According to DFT-PBEsol, NdVO3 [Pm-3m, no. 221] (on the lattice of NdCrO3) has a mean distance to the nearest neighbour of 2.059 Å and a mean distance from the V site to its 6 nearest neighbours of 1.902 Å.
According to DFT-PBEsol, stishovite (SiO2) [P42/mnm] (+1.5% shear strain between [110] and [001]) has a mean distance to the nearest neighbour of 1.763 Å, a shortest distance from Si to its first shell of neighbours of 1.757 Å and a longest distance from Si to its first shell of neighbours of 1.814 Å.
At the DFT (LDA) level, VSbO5 [Amm2, no. 38] (+2.25% shear strain between [001] and [010]) (remark: doubtful) shows a mean distance to the nearest neighbour of 1.803 Å and a shortest distance from Sb to its first shell of neighbours of 1.859 Å.
According to DFT-PBEsol, Li2Ge2O5 [Ccc2] (on the lattice of Li2Si2O5) has a mean distance to the nearest neighbour of 1.749 Å and a mean distance from the Ge site to its 4 nearest neighbours of 1.744 Å.
At the DFT-r2SCAN level, LaB6 [Pm-3m] (-3% biaxial strain in the (111) plane, other dimensions held) shows a mean distance to the nearest neighbour of 1.813 Å, a shortest distance from La to its first shell of neighbours of 2.961 Å and a longest distance from La to its first shell of neighbours of 3.054 Å.
At the DFT-r2SCAN level, zincblende zinc sulfide (+1% biaxial strain in the (111) plane, other dimensions held) shows a mean distance to the nearest neighbour of 2.344 Å, a shortest distance from Zn to its first shell of neighbours of 2.344 Å and a longest distance from Zn to its first shell of neighbours of 2.350 Å.
At the PBE+D3(BJ) level, SrPbAsBr [Pmm2, no. 25] (on the lattice of SrPbAsI) shows a mean distance to the nearest neighbour of 2.877 Å and a mean distance from the Br site to its 2 nearest neighbours of 2.960 Å.
According to DFT-PBEsol, a sheet of PtSe2 (platinum diselenide) (on the lattice of ZrSe2) has a mean distance to the nearest neighbour of 2.507 Å, a height between the outermost atoms of 2.544 Å and a mean distance from the Pt site to its 6 nearest neighbours of 2.507 Å.
According to DFT-PBE, LaLuAl2O6 [I-42m, no. 121] (+1.5% biaxial strain in the (001) plane, other dimensions held) has a mean distance to the nearest neighbour of 2.016 Å, a shortest distance from Al to its first shell of neighbours of 1.891 Å and a longest distance from Al to its first shell of neighbours of 1.953 Å.
According to DFT-r2SCAN, Ta4BC [I422, no. 97] (+2.25% shear strain between [001] and [100]) has a mean distance to the nearest neighbour of 2.421 Å, a shortest distance from C to its first shell of neighbours of 2.421 Å and a longest distance from C to its first shell of neighbours of 2.470 Å.
At the DFT-PBEsol level, ZrAgSi2 [P4/nmm] (+5.4% shear strain between [110] and [001]) shows a mean distance to the nearest neighbour of 2.639 Å, a shortest distance from Zr to its first shell of neighbours of 2.717 Å and a longest distance from Zr to its first shell of neighbours of 2.837 Å.
At the DFT-PBEsol level, Ga4AlP4As [Imm2] (+1.6% biaxial strain in the (001) plane, other dimensions held) shows a mean distance to the nearest neighbour of 2.395 Å, a shortest distance from Al to its first shell of neighbours of 2.393 Å and a longest distance from Al to its first shell of neighbours of 2.452 Å.
At the rev-vdW-DF2 level, Mn4SeTe3 [Pmm2, no. 25] (+3.6% shear strain between [100] and [001]) shows a mean distance to the nearest neighbour of 2.582 Å, a shortest distance from Te to its first shell of neighbours of 2.646 Å and a longest distance from Te to its first shell of neighbours of 2.660 Å.
At the DFT-PBE level, La2GeSiO7 [Cm, no. 8] (on the lattice of In2GeSiO7) shows a mean distance to the nearest neighbour of 1.781 Å and a mean distance from the La site to its 6 nearest neighbours of 2.348 Å.
At the DFT-PBE level, Sr2HfTiO6 [Amm2, no. 38] (+1.5% shear strain between [001] and [100]) shows a mean distance to the nearest neighbour of 2.087 Å, a shortest distance from Hf to its first shell of neighbours of 2.026 Å and a longest distance from Hf to its first shell of neighbours of 2.092 Å.
According to DFT-PBE, HfSi [Pnma] (on the lattice of TiSi) has a mean distance to the nearest neighbour of 2.475 Å and a mean distance from the Hf site to its 7 nearest neighbours of 2.632 Å.